According to DFT (PBE), K2Mn(SeO3)2 in R-3m, #166 has an energy of formation of -1.30 eV per atom. At the DFT (r2SCAN) level, Ba2ZrGeO6 in P63/mmc, #194 shows an energy of formation of -3.04 eV per atom.